DFT results

| Crystal | Symmetry | Functional | Remark | Calculated band gap [eV] |
|---|---|---|---|---|
| Ba2CrO5SV | I4mm | HSE06 | not the ground state | 1.41 |